Within r2SCAN, CrFePt6 (P4/mmm, tetragonal) is found to have a magnetic moment of 0.00 μB per atom. Within r2SCAN, V2CrCo3Ga2 (Pn-3m, cubic) is found to have a magnetic moment of 0.13 μB per atom.